Be1 Cd1 Te4 Zn2 (No. 111) by r2SCAN+rVV10 → volume per atom 28.1 A^3/atom
La4 Mg3 O18 W3 (No. 147) by HSE06 → computed lowest direct bandgap 4.08 eV, density 6.74 g/cc
F6 Mg2 V1(110) (No. 136) by r2SCAN+U → ionization potential 4.48 eV
Al2 Cu3 Zn1 (No. 164) by r2SCAN → modulus of rigidity 53 GPa, Young's modulus E 140 GPa
Ga(OH)2Cl (P1) by HSE06 → computed band-gap energy 4.78 eV
Co1 Pd5 Ti2 (No. 47) by r2SCAN → enthalpy of formation -0.53 eV atom⁻¹
Ir2 Mg2 Zn1(100) (No. 71) by RPBE → RPBE ΔE_ads(*C) 2.18 eV
Mg2PtGa (F-43m) by r2SCAN → density 8.11 g/cc, energy relative to competing phases 177 meV per atom, cohesive energy of the solid 3.52 eV atom⁻¹, total DOS at the Fermi energy 0.25 per eV per atom